Task: estimate the RPBE ΔSCF on r2SCAN+rVV10 geometries result for a C atom (in C11H22HfN3; bonded to H and 2 C, and to Ru of the surface; one of 2 alike) of reacted HfCp(NMe2)3 (split into C11H22HfN3 (on Al and Ru) and H (on Ru)) on clean RuAl(110) (surface coverage 1.00 nm⁻²) (remark: its lab check passed, but had no case like this; other products may be lower).
Answer: C 1s XPS peak position on a Fermi-referenced binding-energy scale calibrated with one measured line 283.97 eV

Q: What does RPBE//r2SCAN+rVV10 give for the etch step (*O)2SiF2 + HCl(g) + H2O(g) → (*O)SiClF2 + *OH + H2O(g) (HCl breaking the Si-O back bond, with H2O as the proton's relay; once the site has reacted with 1 HF) on α-cristobalite SiO2(101) with 4.9 Q3 silanols per nm² (1.63 nm^2 surface supercell) (remark: r2SCAN+rVV10 missed its lab check on barriers; a higher saddle may lie on the way; the saddle covers only a later part of the step; the saddle covers only part of the step)?
A: The barrier height measured from the initial state of the reaction path is 1.24 eV, the transition-state energy vs. reactants at infinite separation is 0.89 eV and the reverse activation energy from the adsorbed products is 0.51 eV.

Q: What does CCSD(T)//ωB97X-D3(BJ) give for the gas-phase dissociative ionization e⁻ + MoO2Cl(OMe) → MoO2(OMe)⁺ + Cl + 2 e⁻ (remark: not checked against measurements; some of this molecule's thresholds have a large triples correction)?
A: The Eth (thermochemical, 0 K) is 12.82 eV.

Task: estimate the r2SCAN+rVV10 result for a supported Ta_4 cluster on bare TiC(100) (lowest total energy among the structures sampled, no cluster-surface reaction) (remark: this method missed its lab check).
Answer: energy gain per atom on clustering of isolated adatoms (positive if clustering is favourable) 1.00 eV, energy per metal atom referenced to the bulk phase of the metal 1.61 eV, Eb/n relative to isolated gas-phase atoms (positive = bound) 6.70 eV and fragmentation energy, N → 2 + 2 atoms, both fragments adsorbed 2.86 eV